DFT results

Calculations on Ge(111) surface (6.6 Å film, hydrogen-capped) with PBE yield a γ (relative to bulk and molecular H2) of 0.287 J/m².
With optB88-vdW, we obtain for GeSi5(11-20) surface (P3m1) (3.9 Å film, hydrogen-capped) (remark: doubtful: it includes the strain energy of another functional's geometry) a γ (relative to bulk and molecular H2) of 0.183 J/m².
With LDA, we obtain for the (110) surface of 3C-SiC (F-43m) (7.7 Å film, hydrogen-capped) a γ (relative to bulk and molecular H2) of -0.175 J/m².
With PBE, we obtain for the (110) face of cubic diamond (C) (12.6 Å film, hydrogen-capped) a γ (relative to bulk and molecular H2) of -0.807 J/m².